Within r2SCAN ΔSCF on r2SCAN+rVV10 geometries, an N atom (bonded to 2 C and Mo; accepting an H bond from O; one of 2 alike) of intact adsorbed Mo(NMe2)4 on a-Al₂O₃ (7.2 OH/nm²) (areal coverage of 0.90 per square nanometer) (remark: not checked against measurements; one small patch, and a learned potential made the glass; the surface is metastable, as it has a lower form; at best metastable, as a reacted form is lower) is found to have a core-level N 1s binding-energy shift (relative to N bonded to 2 C and Mo in gaseous Mo(NMe2)4) of 0.31 eV, an initial-state part of the N 1s shift (relative to N bonded to 2 C and Mo in gaseous Mo(NMe2)4) of 1.05 eV and a final-state (screening) part of the N 1s shift (relative to N bonded to 2 C and Mo in gaseous Mo(NMe2)4) of -0.74 eV. Within rev-vdW-DF2//r2SCAN+rVV10, the reaction HBr(g) → Br(surface) + 1/2 H2(g) on initially bare Ru(0001), after adsorbing 5.3 Br per nm² (0.76 nm² cell) (remark: r2SCAN+rVV10 missed its lab check) is found to have an average reaction energy from zero to this coverage of -2.07 eV. Within ωB97M-V//PBE0-D3(BJ), the gas-phase reaction W(OtBu)6 + NH3 → W(NH2)(OtBu)5 + tBuOH (remark: not checked against measurements; the barrier from the reactants' complex may be much higher) is found to have a HTS − ΣH(separated reactants) at 298 K, one step of 183.3 kJ mol⁻¹, a Gibbs free energy of activation at 298 K and 1 bar (one step, relative to separated reactants) of 241 kJ mol⁻¹, a Gibbs free energy of activation at 500 K and 1 bar (one step, relative to separated reactants) of 279 kJ mol⁻¹ and a Gibbs free energy of activation at 700 K and 1 bar (one step, relative to separated reactants) of 315 kJ mol⁻¹. Within HISS + one-dimensional multiphonon theory with HSE06 coupling, an Os substitutional on Ga in hexagonal gallium mononitride (total magnetization (μB): 0 for q = +1, 1 for q = 0) (remark: from an extrapolated curve; other routes probably dominate; such values missed their lab check badly, and real capture can be far faster) is found to have a direct multiphonon electron capture cross-section at room temperature, charge state +1 of 6.5e-15 cm². Within optB88-vdW//rev-vdW-DF2, the reaction Rh(EtCp)* + O* → Rh(cyclo[C(CHCH3)CHCHCHCH])* + OH* on Rh(211) (remark: this method puts whole depositions too far uphill) is found to have a ΔE of reaction with adsorbates at infinite separation of -0.40 eV. Within LAK, Al₂Pd₅Y [No. 139] (crystal structure from r2SCAN) is found to have a Fermi velocity averaged over the Fermi surface of 7.07 ×10⁵ m/s. A Cd substitutional on C in 3C-carborundum [No. 216] was studied in DD-RSH-CAM, where its ε(3+/4+) − Ev equals 0.74 eV and its Ec − ε(3+/4+) equals 1.71 eV. Cu_4/Si(100)-(2×1) with each dimer capped by one OH and one H, all OH groups lying along one side of the row (lowest-energy isomer identified, without surface reaction) was studied in r2SCAN+rVV10 (remark: this method missed its lab check; an atom lies within the surface; includes the cost of raising sunken adatoms to the surface; rests on an intact structure that is metastable against reacting with the surface; the flat form isn't level), where its Eb = [n E_adatom/slab − E_cluster/slab − (n − 1) E_slab]/n equals 0.51 eV and its adatom detachment energy (one atom, final state an isolated adatom) equals 0.95 eV. the H⁻ + SiHI₂⁺ ion-pair channel of gas-phase SiH₂I₂ under electron impact was studied in CCSD(T)//ωB97X-D3(BJ) (remark: not checked against measurements), where its thermochemical threshold Eth(0 K) equals 10.31 eV. Within ωB97M-V/SMD//B3LYP-D4 with 12 explicit outer waters plus a DLPNO-CCSD(T) correction found without them, Cl⁻ binding to [CdCl(H₂O)₅]⁺ in water (giving [CdCl₂(H₂O)₄] + H₂O) (remark: the same calculation in ωB97M-V/SMD missed its lab check; the method's mean absolute error on like measurements is 2.3 log units) is found to have a lg K for complex formation at 25 °C of -1.4. Within HSE06, a substitutional Ti atom in germanium-I (charge-state-specific ground-state geometry) is found to have a relaxation volume ΔV_rel of the 0 charge state of 7.3 Å^3, a strain derivative of the formation energy in charge state 0 under tensile biaxial strain in the (001) plane of -43 meV/% and a formation energy change per unit tensile strain under [110] uniaxial stress, defect charge 0 of -21 meV/%. the reaction SiH2Cl2* → SiH2Cl* + Cl* on Ni/Si-terminated NiSi(111) precovered with 1.9 acac per nm² (1.54 nm² cell, acac: acetylacetonate) was studied in RPBE//rev-vdW-DF2, where its reverse activation barrier from the separately adsorbed products equals 1.23 eV and its apparent activation energy relative to the gas-phase reactant equals 0.73 eV. Zn-site-doped ZnO (P63mc, [Lu]/([Lu]+[Zn]) = 6.25%, N_Lu = 2.6×10²¹ cm⁻³) (neutral dopants in a periodic supercell, undoped r2SCAN lattice parameters, without SOC) was studied in TASK on r2SCAN geometries (remark: not checked against measurements), where its folding-corrected band slope dE/dk at the Fermi surface relative to the undoped band's equals 1, its unfolded spectral weight at the Fermi level equals 97 %, its Lu character of the band at the Fermi surface equals 2.8 % and its host band weight on the substitution site before doping (at the Fermi surface) equals 2.7 %. Within rev-vdW-DF2, Mn_3 adsorbed on a 2D h-BN monolayer (lowest-energy isomer identified, without surface reaction) (remark: the same calculation in r2SCAN+rVV10 missed its lab check) is found to have an Eb = [n E_adatom/slab − E_cluster/slab − (n − 1) E_slab]/n of 0.68 eV, an adatom detachment energy (one atom, final state an isolated adatom) of 1.29 eV and an Eb = (E_slab + n E_atom − E_cluster/slab)/n of 0.84 eV. Within r2SCAN + Landauer transport, P at the Σ9 (221)[1-10] symmetric tilt grain boundary in bcc Mo (substituting for Mo, 1.12 solute atoms per nm²) (remark: this method missed its lab check on pure metals' clean boundaries; may not be converged) is found to have a ΔRA relative to the clean boundary of -0.043 fΩ m², a resistance–area product (RA) of 0.851 fΩ m², an average electron reflection coefficient of 50.4 % and a Landauer conductance divided by cross-sectional area of 0.5929 ×10¹⁵ S/m². A C atom (bonded to 3 H and C; C-C 1.51 Å) of intact adsorbed AlMe2(OiPr) on bare amorphous InGaZnO4 (coverage 0.86 per nm²) was studied in r2SCAN on r2SCAN+rVV10 geometries (remark: one small patch, and a learned potential made the glass), where its ground-state q_Bader(C) equals 0.02 e, its Bader charge on C in the core-hole state, including the charge of the hole equals -1.13 e and its number of electrons gained by the adsorbate on core-hole formation from Bader analysis, which overestimates the charge transfer equals 0.11.